Simulation summary

α-quartz silica (P3_221) (600 K) was studied in DFT (r2SCAN), where its median mean free path of heat-carrying phonons equals 2.1 nm, its thermal-conductivity-weighted median phonon group velocity equals 3.4 km/s and its median phonon scattering time for heat-carrying modes equals 0.70 ps.

12R-Ba4CeMn3O12 (300 K) was studied in r²SCAN+U, where its median mean free path of heat-carrying phonons equals 9.1 nm, its thermal-conductivity-weighted median phonon group velocity equals 2.4 km/s and its median phonon scattering time for heat-carrying modes equals 4.6 ps.

Within DFT (r2SCAN), Al2AsP (P-4m2) (600 K) is found to have a median mean free path of heat-carrying phonons of 170 nm, a thermal-conductivity-weighted median phonon group velocity of 3.5 km/s and a median phonon scattering time for heat-carrying modes of 48 ps.

Within DFT (r2SCAN), BaZn(SeO4)2 (R-3) (300 K) is found to have a median mean free path of heat-carrying phonons of 10 nm, a thermal-conductivity-weighted median phonon group velocity of 2.1 km/s and a median phonon scattering time for heat-carrying modes of 4.1 ps.